Q: What does r2SCAN meta-GGA give for cobalt zinc germanide (Co2Zn2Ge) in P-3m1?
A: The resistivity ρ at 300 K is 16.0 μΩ cm.

Task: estimate the DFT (PBEsol) result for zirconium aluminum carbide (Zr5AlC2) in P-6m2.
Answer: resistivity ρ at 300 K 42.7 μΩ cm

Task: estimate the r2SCAN meta-GGA result for magnesium rhodium aluminum silicide (Mg2Rh4AlSi) in P4/mmm.
Answer: resistivity ρ at 300 K 3.4 μΩ cm

Q: What does DFT (PBEsol) give for HfZrCTe in P63mc?
A: The resistivity ρ at 300 K is 14.2 μΩ cm.

Q: What does DFT (PBEsol) give for WCo2B4 in Immm?
A: The resistivity ρ at 300 K is 9.6 μΩ cm.

Task: estimate the DFT (PBEsol) result for intermetallic AgPt in P4/nmm ((2,2) superlattice).
Answer: resistivity ρ at 300 K 10.6 μΩ cm

Task: estimate the DFT (PBEsol) result for HfAg in Pmma.
Answer: resistivity ρ at 300 K 28.5 μΩ cm

Task: estimate the DFT (PBEsol) result for scandium aluminum silicide (ScAl2Si) in Cmcm.
Answer: resistivity ρ at 300 K 24.4 μΩ cm